DFT results

| Compound | Case | Functional | Remark | Ideal coercive field from the steepest point of the switching energy profile, forward [MV/cm] | Intrinsic coercive field for backward switching, from the steepest slope of the energy path [MV/cm] |
|---|---|---|---|---|---|
| wurtzite GaN with 33.3% Sc on the cation sublattice, the Sc atoms occupying only every other basal plane | stress-free, Ga32Sc16N48 cell, uniform polarization reversal through the layered hexagonal structure | PBEsol | the same calculation in r2SCAN+rVV10 missed its lab check; real films switch at far lower fields | 22.2 | 22.2 |
| wurtzite Al0.67Sc0.33N with Ga on 33.3% of the cation sites | stress-free, one quasi-random Sc16Al16Ga16N48 cell, uniform polarization reversal through the layered hexagonal structure | PBEsol | the same calculation in r2SCAN+rVV10 missed its lab check; real films switch at far lower fields | 14.1 | 14.4 |
| wurtzite GaN co-doped with Ca (33.3% of cation sites) and Ta (16.7% of cation sites) | stress-free, one quasi-random Ga24Ca16Ta8N48 cell, uniform polarization reversal through the layered hexagonal structure | r2SCAN+rVV10 | this method missed its lab check; real films switch at far lower fields | 12.9 | 16.7 |
| polar orthorhombic (Pca21) Hf0.5Zr0.5O2 with Al on 6.25% of the cation sites and compensating vacancies on 1.56% of the O sites | stress-free, one quasi-random Hf15Zr15Al2O63 cell, uniform polarization reversal through the tetragonal structure | PBEsol | the same calculation in r2SCAN+rVV10 missed its lab check; the tetragonal structure is distorted; real films switch at far lower fields | 9.5 | 5.8 |
| noncentrosymmetric orthorhombic Pca2₁ polymorph of HfO2 | stress-free, uniform polarization reversal through the tetragonal structure | PBEsol | the same calculation in r2SCAN+rVV10 missed its lab check; real films switch at far lower fields | 18.3 | 18.2 |
| polar orthorhombic (Pca21) ZrO2 with Al on 6.25% of the cation sites and compensating vacancies on 1.56% of the O sites | (001) film at -1% biaxial strain, one quasi-random Zr30Al2O63 cell, uniform polarization reversal through the tetragonal structure | PBEsol | the same calculation in r2SCAN+rVV10 missed its lab check; real films switch at far lower fields | 8.7 | 5.8 |
| polar orthorhombic (Pca21) ZrO2 with Mg on 6.25% of the cation sites and compensating vacancies on 3.12% of the O sites | stress-free, one quasi-random Zr30Mg2O62 cell, uniform polarization reversal with the polar and spacer layers swapping roles | PBEsol | the same calculation in r2SCAN+rVV10 missed its lab check; real films switch at far lower fields | 6.8 | 3.2 |
| polar orthorhombic (Pca21) Hf0.5Zr0.5O2 with La on 12.5% of the cation sites and Nb on 12.5% of the cation sites | stress-free, one quasi-random Hf12Zr12La4Nb4O64 cell, uniform polarization reversal through the tetragonal structure | r2SCAN+rVV10 | this method missed its lab check; real films switch at far lower fields | 4.0 | 6.6 |
| polar orthorhombic (Pca21) HfO2 with Y on 6.25% of the cation sites and compensating vacancies on 1.56% of the O sites | stress-free, one quasi-random Hf30Y2O63 cell, uniform polarization reversal through the tetragonal structure | r2SCAN+rVV10 | this method missed its lab check; the tetragonal structure is distorted; real films switch at far lower fields | 16.4 | 12.7 |
| Pca21-phase HfO2 with tin on 3.12% of its cation sites and charge-uncompensated vacancies on 3.12% of its O sites | stress-free, one quasi-random Hf31SnO62 cell, uniform polarization reversal with oxygen crossing the cation planes, through Pbcm | r2SCAN | the same calculation in r2SCAN+rVV10 missed its lab check; real films switch at far lower fields | 21.9 | 15.8 |
| wurtzite GaN with compensating vacancies on 4.17% of the cation sites and compensating vacancies on 4.17% of the N sites | stress-free, Ga46N46 cell, uniform polarization reversal through the layered hexagonal structure | r2SCAN+rVV10 | this method missed its lab check; real films switch at far lower fields | 39.1 | 39.3 |
| polar orthorhombic (Pca21) HfO2 with Sr on 3.12% of the cation sites and compensating vacancies on 1.56% of the O sites | (111) film at +2% biaxial strain, one quasi-random Hf31SrO63 cell, uniform polarization reversal with the polar and spacer layers swapping roles | r2SCAN+rVV10 | this method missed its lab check; another path to the same state is lower; real films switch at far lower fields | 13.1 | 12.9 |
| polar orthorhombic (Pca21) HfO2 with In on 6.25% of the cation sites and Ta on 6.25% of the cation sites | stress-free, one quasi-random Hf28In2Ta2O64 cell, uniform polarization reversal through the tetragonal structure | LDA | the same calculation in r2SCAN+rVV10 missed its lab check; real films switch at far lower fields | 17.7 | 18.0 |
| polar orthorhombic (Pca21) Hf0.5Zr0.5O2 with La on 6.25% of the cation sites, Ti on 3.12% of the cation sites and compensating vacancies on 1.56% of the O sites | stress-free, one quasi-random Zr15Hf14La2TiO63 cell, uniform polarization reversal with the polar and spacer layers swapping roles | PBEsol | the same calculation in r2SCAN+rVV10 missed its lab check; real films switch at far lower fields | 9.2 | 9.4 |
| polar orthorhombic (Pca21) HfO2 with Al on 6.25% of the cation sites, Sc on 6.25% of the cation sites and compensating vacancies on 3.12% of the O sites | stress-free, one quasi-random Hf28Al2Sc2O62 cell, uniform polarization reversal with oxygen crossing the cation planes, through Pbcm | LDA | the same calculation in r2SCAN+rVV10 missed its lab check; real films switch at far lower fields | 17.2 | 16.1 |
| wurtzite Al0.67Sc0.33N with In on 12.5% of the cation sites | stress-free, one quasi-random Al26Sc16In6N48 cell, uniform polarization reversal through the layered hexagonal structure | r2SCAN | the same calculation in r2SCAN+rVV10 missed its lab check; real films switch at far lower fields | 15.5 | 15.4 |
| wurtzite AlN co-doped with Zn (4.17% of cation sites) and Ti (4.17% of cation sites) | stress-free, one quasi-random Al44Zn2Ti2N48 cell, uniform polarization reversal through the layered hexagonal structure | r2SCAN | the same calculation in r2SCAN+rVV10 missed its lab check; real films switch at far lower fields | 29.5 | 29.4 |
| polar orthorhombic (Pca21) HfO2 with Sr on 3.12% of the cation sites and compensating vacancies on 1.56% of the O sites | stress-free, one quasi-random Hf31SrO63 cell, uniform polarization reversal through the tetragonal structure | LDA | the same calculation in r2SCAN+rVV10 missed its lab check; real films switch at far lower fields | 15.7 | 11.4 |
| wurtzite GaN alloyed with Dy at 25% of the cation sites | stress-free, one quasi-random Ga36Dy12N48 cell, uniform polarization reversal through the layered hexagonal structure | LDA | the same calculation in r2SCAN+rVV10 missed its lab check; real films switch at far lower fields | 27.8 | 26.3 |
| polar orthorhombic (Pca21) HfO2 with Ca on 3.12% of the cation sites and compensating vacancies on 1.56% of the O sites | (001) film at +3% biaxial strain, one quasi-random Hf31CaO63 cell, uniform polarization reversal with oxygen crossing the cation planes, through Pbcm | PBEsol | the same calculation in r2SCAN+rVV10 missed its lab check; real films switch at far lower fields | 17.2 | 17.0 |
| polar orthorhombic (Pca21) Hf0.5Zr0.5O2 with La on 6.25% of the cation sites and compensating vacancies on 1.56% of the O sites | (001) film at +2% biaxial strain, one quasi-random Hf15Zr15La2O63 cell, uniform polarization reversal with oxygen crossing the cation planes, through Pbcm | r2SCAN+rVV10 | this method missed its lab check; real films switch at far lower fields | 15.7 | 15.2 |
| wurtzite Al0.67Sc0.33N with Lu on 12.5% of the cation sites | stress-free, one quasi-random Al26Sc16Lu6N48 cell, uniform polarization reversal through the layered hexagonal structure | LDA | the same calculation in r2SCAN+rVV10 missed its lab check; real films switch at far lower fields | 6.1 | 5.7 |
| wurtzite Al0.67Sc0.33N co-doped with Mg (2.08% of cation sites) and Hf (2.08% of cation sites) | stress-free, one quasi-random Al30Sc16HfMgN48 cell, uniform polarization reversal through the layered hexagonal structure | r2SCAN+rVV10 | this method missed its lab check; real films switch at far lower fields | 11.0 | 10.3 |
| polar orthorhombic (Pca21) HfO2 with Al on 3.12% of the cation sites and Ta on 3.12% of the cation sites | stress-free, one quasi-random Hf30AlTaO64 cell, uniform polarization reversal with the polar and spacer layers swapping roles | r2SCAN+rVV10 | this method missed its lab check; real films switch at far lower fields | 12.8 | 12.6 |